Computed values

According to transition-state theory on HSE06-D3(BJ)//r2SCAN+rVV10, the reaction [CHO2]* + Ru(tmm)(CO)3 → [CHO2]Ru(tmm)(CO)2* + CO (Ru(tmm)(CO)3 = tricarbonyl(trimethylenemethane)ruthenium) at a full inhibitor layer of HCOOH (bound by HCOOH + OH* → CHO2* + H2O; 4.1 per nm²), less one molecule per cell, on amorphous SiO2 with 4.1×10¹⁴ OH/cm² (1.45 nm² surface unit cell, gas-phase pressure of 10 Pa) (remark: not checked against measurements; an unconfirmed saddle; one patch of a glass that a learned potential made; the slab has a lower form; with estimated vibrations) has a Arrhenius activation energy of the reaction from the adsorbed state (250 °C) of 1.72 eV, a log10 of the rate constant of the reaction from the adsorbed state in s⁻¹ (250 °C) of -4.6, a log10 of the reverse rate constant in s⁻¹ (250 °C) of 7.5 and a log10 of the reaction probability per collision (250 °C) of -17.6.

According to transition-state theory on rev-vdW-DF2//r2SCAN+rVV10, the reaction Hf(NEtMe)4 → C12H31HfN4* + H* (by C-H scission; Hf(NEtMe)4 = tetrakis(ethylmethylamido)hafnium) at a full inhibitor layer of butanethiol (bound by BuSH → C4H9S* + ½ H2; 5.7 per nm²) on bare Ru(0001) (1.57 nm² cell, gas at 10 Pa) (remark: not checked against measurements; from a constrained structure, not a true saddle; with estimated vibrations) has a Arrhenius activation energy of the reaction from the adsorbed state (250 °C) of 5.96 eV, a log10 of the rate constant of the reaction from the adsorbed state in s⁻¹ (250 °C) of -47.6 and a log10 of the reaction probability per collision (250 °C) of -63.6.

According to transition-state theory on HSE06-D3(BJ)//r2SCAN+rVV10, the reaction N-H* + Zr(NMe2)4 → N-Zr(NMe2)3* + HNMe2 (Zr(NMe2)4 = tetrakis(dimethylamido)zirconium) on amorphous Si3N4 with 4.3×10¹⁴ cm⁻² NH2 and 4.3×10¹⁴ cm⁻² NH (1.16 nm² surface unit cell, gas-phase pressure of 10 Pa) (remark: r2SCAN+rVV10 missed its lab check on sticking probabilities; crowded by its periodic images; its edge-sharing tetrahedra may be unusually reactive; one patch of a glass that a learned potential made; the slab has a lower form) has a Arrhenius activation energy of the reaction from the adsorbed state (250 °C) of 0.31 eV, a log10 of the rate constant of the reaction from the adsorbed state in s⁻¹ (250 °C) of 7.5 and a log10 of the reaction probability per collision (250 °C) of -1.7.

According to transition-state theory on optB88-vdW//r2SCAN+rVV10, the reaction HfCp(NMe2)3 → C11H22HfN3* + H* (by C-H scission; HfCp(NMe2)3 = (cyclopentadienyl)tris(dimethylamido)hafnium) at a full inhibitor layer of ethanol (bound by EtOH → C2H5O* + ½ H2; 6.7 per nm²) on clean W(110) (1.48 nm² surface unit cell, gas-phase pressure of 10 Pa) (remark: not checked against measurements; an unconfirmed saddle; with estimated vibrations) has a Arrhenius activation energy of the reaction from the adsorbed state (250 °C) of 2.34 eV, a log10 of the rate constant of the reaction from the adsorbed state in s⁻¹ (250 °C) of -14.3 and a log10 of the reaction probability per collision (250 °C) of -25.2.